An iron interstitial defect in Ge-I (charge +1, 3 unpaired electrons, no free-carrier scattering, 1e20 defects/cm³) was studied in HSE06 (partly with r²SCAN force constants) + T-matrix and Boltzmann transport (remark: the same calculation in r2SCAN missed its lab check on dopants that give free carriers; leaves out scattering by the defect's spin or reorientation; rough, as its electronic state depends on the k-points; rough, as an atom is too loosely held to be harmonic), where its phonon thermal conductivity k_ph at room temperature for a Casimir length of 20 nm equals 7.00 W/m-K, its phonon thermal conductivity k_ph at room temperature for a Casimir length of 100 nm equals 13.4 W/m-K and its phonon thermal conductivity k_ph at room temperature for a Casimir length of 1000 nm equals 21.3 W/m-K.
the gas-phase DI channel e⁻ + SnF2Cl2 → 2e⁻ + SnFCl2⁺ + F was studied in PBE0-D3(BJ)//ωB97X-D3(BJ) (remark: not checked against measurements), where its thermodynamic threshold energy at 0 K equals 13.49 eV.
The hydrogen-hydrogen pair (H_i–H_i) in α-quartz O2Si (P3_221) (charge -1, spin 1/2, about C2 symmetry, nucleus: O with 2 Si at 1.60 to 1.63 Å, 2.78 Å from the atom with the most spin, mean of 2 alike) was studied in DD-PBE0 on HSE06 geometries (remark: this charge is never the stable one), where its isotropic hyperfine interaction with the oxygen-17 nucleus equals -2.19 MHz, its axial component of the ¹⁷O hyperfine tensor, (A∥ − A_iso)/2 equals -1.24 MHz, its ¹⁷O NQCC equals -5.57 MHz and its spin-up minus spin-down electron count in the atom's Voronoi cell equals 0.008 electrons.
Within r²SCAN with HSE06 band edges, a zirconium substitutional on indium in wurtzite InN (P6_3mc) (with the pure elements as reservoirs) (remark: an unsure finite-size correction; not checked against measurements) is found to have a formation energy (E_F = E_g/2) of -4.87 eV and a stable charge state q at midgap E_F of 1 e.
Within PBE0-D3(BJ)//ωB97X-D3(BJ), the gas-phase dissociative ionization e⁻ + AsCl2(NEt2) → AsCl2 + NEt2⁺ (rearranged) + 2 e⁻ (remark: not checked against measurements) is found to have a thermodynamic threshold energy at 0 K of 7.60 eV.
gaseous Te(OH)⁺ (triplet, cation of: hydroxotellurium) was studied in r²SCAN-D4//ωB97X-D3(BJ) (remark: the singlet is spin-contaminated, so the true gap is probably about twice this), where its singlet–triplet electronic energy gap (E_S − E_T) equals 0.29 eV.
Within rev-vdW-DF2//r²SCAN+rVV10, the etch step *TiF2 + *F → TiF3(g) (the Ti is an adatom, and takes F from the terrace) on (0001) surface of titanium carrying 0.8 F per nm² on the terrace (1.19 nm² cell) (remark: not checked against measurements; its electronic state is in doubt; r2SCAN+rVV10's magnetism here may be an artefact) is found to have a forward activation energy of 0.67 eV and an energy barrier of the back reaction from an intermediate of 0.06 eV.
Within HSE06 on r²SCAN geometries, an O atom (bonded to 1 Ga and 3 Zn; 2.71 Å from the defect) at interstitial H (charge -1; as a hydroxyl; nearest metals Zn at 2.3 Å, Zn at 2.4 Å, In at 2.5 Å, Ga at 2.6 Å and Ga at 2.8 Å) in a-In–Ga–Zn–O with cation ratio In:Ga:Zn = 1:1:2 (remark: such values missed their lab check; a learned potential made the glass; it may ionize in a larger cell; metals trap two of the electrons, and in HSE06 such forms are almost never as stable as charge +1) is found to have a C_Q(¹⁷O) of -3.12 MHz.
The band of the symmetric N-H stretch of NH2 bonded to Al (one mode per cell) at the reacting site after the step N-H* + Hf(NEtMe)4 → N-Hf(NEtMe)3* + HNEtMe on AlN(10-10) with NH2 and H coadsorbed one per site on all first-layer Al and N atoms respectively (0.9 nm² cell) was studied in r²SCAN+rVV10 (remark: not checked against measurements; noisy force constants; the product may have lower forms), where its absolute IR intensity A per cell (E-field perpendicular to the surface) equals 5.8 km/mol.
Within HISS, O interstitial in amorphous In-Ga-Zn-O (In:Ga:Zn = 1:3:6) (at a site where it rests at charge 0 as a peroxide ion, with O bonded to Zn at 1.96 Å, Zn at 1.98 Å, and O bonded to Zn at 2.01 Å, Zn at 2.07 Å, Fermi level at the conduction band minimum, against ½O2) (remark: a learned potential made the glass; not checked against measurements, and a related check on crystals missed; a single hole may be bound too weakly; one site in one model) is found to have a formation energy at charge -1 of -0.51 eV.
Within PBEsol ΔSCF on r²SCAN+rVV10 geometries, a C atom (in C10H9Ru; bonded to H, 2 C and Ru; one of 9 alike) of reacted RuCp2 (split into C10H9Ru (on Co) and H (on Co)) on pristine Co(0001) (coverage 1.19 per nm²) (remark: its lab check passed, but had no case like this; other products may be lower; the hole is probably overscreened in this small cell; a charge-transfer final state, so the main line may lie higher) is found to have a C 1s BE (vs. E_F, one-point calibration to experiment) of 285.03 eV.
the reaction of HF with the arsenic-doped oxide model cluster SiF3-OAs(OH)2 in water that breaks the Si–O bond (3 further explicit waters, etchant at 1 mol/L, associative path) was studied in r²SCAN-D4/SMD//B3LYP-D4 (remark: this method missed its lab check; a structure keeps a stray imaginary mode), where its Gibbs free energy of the fourth intermediate (adduct) relative to the separated reactants at 25 °C equals 4.5 kJ mol⁻¹.
Within CCSD(T)//ωB97X-D3(BJ), the homogeneous gas-phase protolytic reaction between NbI5 and HCl producing NbClI4 and HI (remark: the same calculation in ωB97M-V missed its lab check on activation energies; its basis overbinds saddles with such heavy atoms, so the barrier is probably too low) is found to have an activation enthalpy at 298 K relative to the separated reactants on the singlet surface of 21.0 kJ mol⁻¹.
an antiparallel bilayer of boron phosphide on WS2 in AbA Ba stacking (sites lettered from the bottom, anions in capitals, strained to a common lattice) was studied in rev-vdW-DF2 with spin-orbit coupling (remark: not checked against measurements), where its E_v(K) vs. top-surface vacuum level equals -5.299 eV, its layer 1 character of the valence-band maximum (bottom layer = 1) equals 1 %, its layer 2 character of the valence-band maximum (bottom layer = 1) equals 99 %, its E_CBM at K w.r.t. the vacuum above the top surface equals -4.363 eV, its contribution of layer 1 from the bottom to the conduction band minimum equals 8 % and its contribution of layer 2 from the bottom to the conduction band minimum equals 92 %.
Within scalar-relativistic r²SCAN, the cobalt–molybdenum neutral-atom pair in isolation (lowest electronic state found, the interaction energy over the bare nuclei's repulsion) (remark: not checked against measurements) is found to have a screening function of the repulsive pair potential at 0.6 Å of 0.0366, a screening function of the repulsive pair potential at 0.7 Å of 0.0229 and a screening function of the repulsive pair potential at 0.8 Å of 0.0145.
tetragonal (P42/nmc) Hf0.5Zr0.5O2 with Sn on 6.25% of the cation sites (clamped to the polar phase's (001) plane at 0% biaxial strain, in its own lowest orientation, one quasi-random Hf15Zr15Sn2O64 cell) was studied in r²SCAN+rVV10, where its volumetric mass density equals 8.206 g/cm³ and its effective frequency of the polar phonons equals 170 cm⁻¹.